Compound & Space group & Method & Remark & ΔH_mix relative to RbCl2 (I4/mmm) and RbI2 (I4/mmm) [meV per atom] \\
\hline
RbICl & Cmcm, No. 63 & r2SCAN & doubtful: the cell and its end members may not have kept one structure & -14.56 \\